compound; space group; experiment; functional; remark; magnetization M [μB per atom]
PbZn₈Be₈Ge₁₅N₃₂; No. 81; -; B3LYP; -; 0.0
MgSn(CO₃)₂; No. 148; -; HSE06; -; 0.0
MgTaNb₂; No. 129; -; r2SCAN+rVV10; -; 0.0
Cu2Bi4Te; R-3m; -; r2SCAN+rVV10; -; 0.0
pyrochlore Lu₂V₂O₇; -; saturation moment per atom = 0.169 μB (pyrochlore, 4.2 K); r2SCAN; -; 0.2
Ba₆PbCo₂W₃O₁₈; No. 164; -; r2SCAN; -; 0.0
Tm₂V₂O₇; No. 4; -; r2SCAN+U; "4f moments left out; the magnetic order is undecided"; 0.1
Ce16Cu2Zr3O40; I4/m; -; r2SCAN; -; 0.0
HfTaB₄; No. 71; -; r2SCAN; -; 0.0
CeRhPd6; P4/mmm; -; r2SCAN; the magnetic order is undecided; 0.1
Ni2VPb; Pmmn; -; r2SCAN; -; 0.0
La11Cr4ThN20; P422; -; r2SCAN; -; 0.0
TcB6O12; P-1; -; r2SCAN+rVV10; the magnetic order is undecided; 0.1
Ac₂TiO₅; No. 33; -; r2SCAN; -; 0.0
Ga₈SbAs₇; No. 111; -; r2SCAN; -; 0.0
Ca₇Ag₂₄PdF₄₈; No. 8; -; r2SCAN; the magnetic order is undecided; 0.1
Ca₂BN₂H; No. 62; -; r2SCAN; -; 0.0
Li₂PdCu; No. 225; -; r2SCAN; -; 0.0
Mg2Ti3Ga2C2; P-3m1; -; r2SCAN; -; 0.0
Sc₃₅GeN₃₁; No. 99; -; r2SCAN; the magnetic order is undecided; 0.0
Hf₉Ti₁₁Si₁₂; No. 189; -; r2SCAN; -; 0.0
Ta₂Te₃S; No. 164; -; r2SCAN+rVV10; the magnetic order is undecided; 0.2
LiMn₅N₆; No. 12; -; r2SCAN; -; 0.0
BaAl₂Ge₂; No. 164; -; r2SCAN; -; 0.0